[DFT (PBEsol)] ZrTaIr2SnSb (P-4m2), (101) surface (remark: may be polar): surface energy γ = 1.9 J m⁻²